Within HSE, ruthenium on the aluminum site in wurtzite AlN (charge 0, spin 1/2, about C1 symmetry, nucleus: Al with 4 N at 1.88 to 1.91 Å, 3.21 Å from the atom with the most spin) (remark: the isotropic part lacks core polarization) is found to have a ²⁷Al isotropic hyperfine coupling constant of 10.1 MHz and a ²⁷Al dipolar hyperfine coupling b (A∥ = a_iso + 2b) of 0.75 MHz.